Computed values

crystal; space group; system; method; remark; result
Cu2MgTa; P4/mmm; on the lattice of MgTaRu2; r²SCAN; without LO-TO splitting; highest zone-center phonon 281 cm⁻¹
Mo2STe3; P-3m1; -3% biaxial strain in the (0001) plane; DFT-LDA; -; "energy relative to the unstrained cell 26.12 meV/atom; mean in-plane stress, positive in tension -6.582 GPa"